| Crystal | Case | Method | Remark | E$_a$ for permeation (highest transition state on the easiest route through the glass vs. the free gas) [eV] | Diffusion energy barrier ΔE$_{diff}$ (top of the easiest pathway through the glass, with the lowest-energy site as zero) [eV] |
|---|---|---|---|---|---|
| amorphous SiO2 | one Ar atom, at one cell's bottleneck, in a ring of 7 Si and 7 O atoms, centred 2.2 Å from the nearest atom of the undisturbed glass, closest contact Ar to O 2.57 Å | r2SCAN on r2SCAN+rVV10 geometries | not checked against measurements; a learned potential made the glass | 1.39 | 1.40 |